{"formula": "near-interface H interstitial at coherently strained Al0.5Ga0.5N on GaN(0001)", "case": "2.4 Å into the Al0.5Ga0.5N from interface 1, the Ga face, (0001), of GaN against Al0.5Ga0.5N, bonded to 1 N at charge +1, bonded to 2 Al + 1 Ga at charge -1", "xc": "r²SCAN", "remark": "one site in one model; its depth differs with its charge; the same calculation in HSE06 missed its lab check", "effective correlation energy U for defect charge q = 0 [eV]": -1.59}
{"formula": "interstitial molecular O2 in amorphous In2O3", "case": "at a site beside a void where it rests at charge 0 as a triplet O2 molecule, with O bonded to no metal, and O bonded to In at 2.62 Å", "xc": "HSE", "remark": "a learned potential made the glass; not checked against measurements, and a related check on crystals missed; one site in one model", "effective correlation energy U_eff [eV]": -0.53}
{"formula": "N dopant at the O site of amorphous In-Ga-O with cation ratio In:Ga = 3:1", "case": "at an O site originally bonded to Ga at 1.95 Å, In at 2.14 Å, In at 2.26 Å, In at 2.45 Å", "xc": "HSE06 (relaxed in HSE06)", "remark": "a learned potential made the glass; not checked against measurements, and a related check on crystals missed; one site in one model", "effective correlation energy U_eff [eV]": -0.27}
{"formula": "Si vacancy near the SiO2/4H-SiC interface, with SiO2 on both polar faces", "case": "1.3 Å into the 4H-SiC from interface 2, the C face, (000-1), of 4H-SiC against SiO2, at a site bonded to 4 C", "xc": "HSE", "remark": "one site in one model; the defect moves or rebonds away from this site; this method missed its lab check", "effective correlation energy U for defect charge q = +1 [eV]": 1.43, "effective correlation energy U for defect charge q = 0 [eV]": -0.14, "effective correlation energy U for defect charge q = -1 [eV]": 1.01}
{"formula": "N on O's site in amorphous In-Zn oxide (In:Zn = 2:1)", "case": "at an O site originally bonded to Zn at 1.90 Å, In at 2.05 Å, In at 2.08 Å", "xc": "DD-PBE0", "remark": "a learned potential made the glass; not checked against measurements, and a related check on crystals missed; a single hole may be bound too weakly; one site in one model; includes a lasting rearrangement of the glass", "effective correlation energy U_eff [eV]": -0.29}
{"formula": "V_N near the Si2N2O/Si(001) interface", "case": "3.2 Å into the amorphous Si2N2O from interface 2, at a site bonded to 3 Si", "xc": "HSE", "remark": "one site in one model; this method missed its lab check", "effective correlation energy U for defect charge q = 0 [eV]": -0.40}
{"formula": "near-interface Ge dangling bond with two Si and one Ge back-bonds at SiO2 on strain-relaxed Si0.25Ge0.75(001)", "case": "0.9 Å into the Si0.25Ge0.75 from interface 1", "xc": "HISS", "remark": "one site in one model; the same calculation in HSE06 failed its lab check on Si and SiC", "effective correlation energy U for defect charge q = 0 [eV]": 0.86}
{"formula": "dangling bond of N3≡Si• type near the Si3N4 interface with both polar faces of GaN", "case": "5.1 Å into the amorphous Si3N4 from interface 2, the N face, (000-1), of GaN against Si3N4", "xc": "TASK", "remark": "one site in one model; the same calculation in HSE06 missed its lab check", "effective correlation energy U for defect charge q = 0 [eV]": 1.57}
{"formula": "near-interface V_O, SiO2 on Si-strained Si0.75Ge0.25(110)", "case": "5.5 Å into the amorphous SiO2 from interface 2, at a site bonded to 2 Si", "xc": "HSE", "remark": "one site in one model; not converged with the cell's size; this method missed its lab check", "effective correlation energy U for defect charge q = +1 [eV]": -1.14}
{"formula": "interstitial oxygen in amorphous indium gallium zinc oxide (In:Ga:Zn = 1:1:2)", "case": "at a site where it rests at charge 0 as a peroxide ion, with O bonded to Ga at 1.97 Å, Ga at 2.05 Å, and O bonded to Ga at 1.92 Å, Zn at 1.95 Å", "xc": "DD-PBE0", "remark": "a learned potential made the glass; not checked against measurements, and a related check on crystals missed; a single hole may be bound too weakly; one site in one model; includes a lasting rearrangement of the glass", "effective correlation energy U_eff [eV]": -0.88}
{"formula": "near-interface Ge vacancy in a pseudomorphic Si0.75Ge0.25/Si(001) heterostructure", "case": "3.4 Å into the Si0.75Ge0.25 from interface 1, at a site bonded to 2 Ge + 2 Si", "xc": "HSE", "remark": "one site in one model; includes a wider rearrangement of the stack; this method missed its lab check", "effective correlation energy U for defect charge q = +1 [eV]": -0.15, "effective correlation energy U for defect charge q = 0 [eV]": 0.79, "effective correlation energy U for defect charge q = -1 [eV]": 0.16}
{"formula": "self-trapped hole center in the peroxide configuration (q = +2) in amorphous In-Ga-Zn oxide (1:4:1 cation ratio)", "case": "on atoms within a few Å of an O site at the top of the valence band, originally bonded to Ga at 1.80 Å, In at 2.07 Å, Zn at 2.09 Å", "xc": "HSE06 (relaxed in HSE06)", "remark": "a learned potential made the glass; not checked against measurements, and a related check on crystals missed; one site in one model; includes a lasting rearrangement of the glass", "effective correlation energy U_eff [eV]": -1.10}
{"formula": "single N-for-O substitution in an amorphous oxide with cation composition In:Ga:Zn = 4:2:3", "case": "at an O site originally bonded to Zn at 2.08 Å, In at 2.11 Å, In at 2.18 Å, In at 2.21 Å", "xc": "r²SCAN", "remark": "a learned potential made the glass; not checked against measurements, and a related check on crystals missed; a single hole may be bound too weakly; one site in one model", "effective correlation energy U_eff [eV]": 0.53}
{"formula": "O2 interstitial in amorphous Ga-Zn oxide with a cation ratio of Ga:Zn = 1:5", "case": "mean over sites beside voids", "xc": "DD-PBE0", "remark": "a learned potential made the glass; not checked against measurements, and a related check on crystals missed", "effective correlation energy U_eff [eV]": 0.26}
{"formula": "O interstitial in amorphous In-Zn-O (In:Zn = 1:2)", "case": "at a site where it rests at charge 0 as a peroxide ion, with O bonded to Zn at 1.97 Å, In at 2.09 Å, and O bonded to Zn at 2.06 Å, Zn at 2.12 Å, Zn at 2.18 Å", "xc": "HSE06 (relaxed in HSE06)", "remark": "a learned potential made the glass; not checked against measurements, and a related check on crystals missed; one site in one model; a lower form of another sort isn't counted", "effective correlation energy U_eff [eV]": -0.61}
{"formula": "interstitial O2 in an amorphous In–Ga–Zn oxide with atomic ratio In:Ga:Zn = 1:2:1", "case": "at a site beside a void where it rests at charge 0 as a triplet O2 molecule, with O bonded to no metal, and O bonded to no metal", "xc": "HISS", "remark": "a learned potential made the glass; not checked against measurements, and a related check on crystals missed; one site in one model; includes a lasting rearrangement of the glass", "effective correlation energy U_eff [eV]": -0.20}